formula; symmetry; theory; result
monoclinic GdMoN3; C2/c, no. 15; r²SCAN; "Bader partial charge averaged over Gd sites 2.05 e; Bader partial charge averaged over Mo sites 2.24 e; Bader partial charge averaged over N sites -1.43 e"
monoclinic Ni3Sb(PO4)4; Pm, no. 6; r²SCAN+U; "Bader partial charge averaged over Ni sites 1.48 e; Bader partial charge averaged over Sb sites 3.15 e; Bader partial charge averaged over P sites 3.85 e; Bader partial charge averaged over O sites -1.44 e"
HgAlIO6; P-31c; r²SCAN; "Bader partial charge averaged over Hg sites 1.28 e; Bader partial charge averaged over Al sites 2.59 e; Bader partial charge averaged over I sites 3.63 e; Bader partial charge averaged over O sites -1.25 e"
orthorhombic HfNiRuZn; Pmmm, no. 47; r²SCAN; "Bader partial charge averaged over Hf sites 1.56 e; Bader partial charge averaged over Ni sites -0.62 e; Bader partial charge averaged over Ru sites -0.99 e; Bader partial charge averaged over Zn sites 0.04 e"
triclinic C10H13AgO2S2; P-1, no. 2; r²SCAN+rVV10; "Bader partial charge averaged over Ag sites 0.54 e; Bader partial charge averaged over H sites 0.07 e; Bader partial charge averaged over C sites 0.09 e; Bader partial charge averaged over O sites -1.25 e; Bader partial charge averaged over S sites 0.03 e"
ZnSnAsP; I212121; r²SCAN; "Bader partial charge averaged over Zn sites 0.63 e; Bader partial charge averaged over Sn sites 0.93 e; Bader partial charge averaged over As sites -0.70 e; Bader partial charge averaged over P sites -0.85 e"
monoclinic H5IO6; P21/c, no. 14; r²SCAN+rVV10; "Bader partial charge averaged over H sites 0.66 e; Bader partial charge averaged over I sites 3.69 e; Bader partial charge averaged over O sites -1.16 e"
FeNi3Rh; P1; r²SCAN; "Bader partial charge averaged over Fe sites 0.53 e; Bader partial charge averaged over Ni sites -0.03 e; Bader partial charge averaged over Rh sites -0.42 e"
Cr(SO4)2Cl; C2/m; r²SCAN+U+rVV10; "Bader partial charge averaged over Cr sites 2.11 e; Bader partial charge averaged over S sites 4.09 e; Bader partial charge averaged over Cl sites 0.14 e; Bader partial charge averaged over O sites -1.30 e"
trigonal V2MoSe2S4; P3m1, no. 156; r²SCAN+rVV10; "Bader partial charge averaged over V sites 1.53 e; Bader partial charge averaged over Mo sites 1.03 e; Bader partial charge averaged over Se sites -0.50 e; Bader partial charge averaged over S sites -0.77 e"
Pd8Zn2Si; Immm; r²SCAN; "Bader partial charge averaged over Pd sites -0.28 e; Bader partial charge averaged over Zn sites 0.53 e; Bader partial charge averaged over Si sites 1.15 e"
CrGeSe3; R-3; r²SCAN+rVV10; "Bader partial charge averaged over Cr sites 1.25 e; Bader partial charge averaged over Ge sites 0.74 e; Bader partial charge averaged over Se sites -0.66 e"